Calculated properties

trigonal Mo₂VRbO₈ (space group P-3m1, trigonal) was studied in harmonic phonons (r²SCAN+U, with PBEsol+U's Born charges), where its lowest ω_opt(Γ) (r2SCAN+U, < 0 if imaginary) equals 24 cm^-1, its highest Γ-point phonon frequency without LO-TO splitting (r2SCAN+U) equals 961 cm^-1, its r2SCAN+U frequency of the lowest cell-doubling zone-boundary phonon (imaginary modes listed as negative) equals -8 cm^-1 and its phonon ω_max (r2SCAN+U) equals 974 cm^-1.
triclinic SrMn₂P₂O₈ (space group P-1, triclinic) was studied in harmonic phonons (r²SCAN+U, with PBEsol+U's Born charges), where its lowest ω_opt(Γ) (r2SCAN+U, < 0 if imaginary) equals 45 cm^-1, its highest Γ-point phonon frequency without LO-TO splitting (r2SCAN+U) equals 1180 cm^-1, its r2SCAN+U frequency of the lowest cell-doubling zone-boundary phonon (imaginary modes listed as negative) equals 30 cm^-1, its wavenumber of the largest imaginary mode at the r²SCAN+U level (written as negative, 0 if absent) equals 0 cm^-1, its phonon ω_max (r2SCAN+U) equals 1182 cm^-1 and its mean phonon wavenumber at the r²SCAN+U level equals 439 cm^-1.
Within harmonic phonons (r²SCAN+U+rVV10, with PBEsol+U's Born charges), monoclinic Ni(NO₃)₂·2H₂O (space group P2₁/c, monoclinic) is found to have a lowest ω_opt(Γ) (r2SCAN+U, < 0 if imaginary) of 89 cm^-1, a highest Γ-point phonon frequency without LO-TO splitting (r2SCAN+U) of 3671 cm^-1, a r2SCAN+U frequency of the lowest cell-doubling zone-boundary phonon (imaginary modes listed as negative) of 58 cm^-1, a wavenumber of the largest imaginary mode at the r²SCAN+U level (written as negative, 0 if absent) of 0 cm^-1, a phonon ω_max (r2SCAN+U) of 3692 cm^-1 and a mean phonon wavenumber at the r²SCAN+U level of 849 cm^-1.
Within harmonic phonons (r²SCAN+U+rVV10, with PBEsol+U's Born charges), orthorhombic CrMnSeO₆ (space group P2₁2₁2, orthorhombic) is found to have a lowest ω_opt(Γ) (r2SCAN+U, < 0 if imaginary) of -191 cm^-1, a highest Γ-point phonon frequency without LO-TO splitting (r2SCAN+U) of 1030 cm^-1, a r2SCAN+U frequency of the lowest cell-doubling zone-boundary phonon (imaginary modes listed as negative) of -192 cm^-1, a wavenumber of the largest imaginary mode at the r²SCAN+U level (written as negative, 0 if absent) of -192 cm^-1 and a phonon ω_max (r2SCAN+U) of 1042 cm^-1.
Within harmonic phonons (r²SCAN+U, with PBEsol+U's Born charges), tetragonal NpRb₂O₄ (space group I4/mmm, tetragonal) is found to have a lowest ω_opt(Γ) (r2SCAN+U, < 0 if imaginary) of 81 cm^-1, a highest Γ-point phonon frequency without LO-TO splitting (r2SCAN+U) of 669 cm^-1, a r2SCAN+U frequency of the lowest cell-doubling zone-boundary phonon (imaginary modes listed as negative) of 22 cm^-1, a wavenumber of the largest imaginary mode at the r²SCAN+U level (written as negative, 0 if absent) of 0 cm^-1, a phonon ω_max (r2SCAN+U) of 764 cm^-1 and a mean phonon wavenumber at the r²SCAN+U level of 247 cm^-1.
monoclinic Ti₂Si₂O₇ (space group C2/m, monoclinic) was studied in harmonic phonons (r²SCAN+U, with PBEsol+U's Born charges), where its lowest ω_opt(Γ) (r2SCAN+U, < 0 if imaginary) equals -49 cm^-1, its highest Γ-point phonon frequency without LO-TO splitting (r2SCAN+U) equals 1173 cm^-1, its r2SCAN+U frequency of the lowest cell-doubling zone-boundary phonon (imaginary modes listed as negative) equals -149 cm^-1, its wavenumber of the largest imaginary mode at the r²SCAN+U level (written as negative, 0 if absent) equals -149 cm^-1 and its phonon ω_max (r2SCAN+U) equals 1237 cm^-1.